ScSbF6 (C2/m) / r²SCAN50 / computed band gap: 8.78 eV
CsNaMg2SbAs (Imm2) / r2SCAN / formation energy: -0.72 eV/atom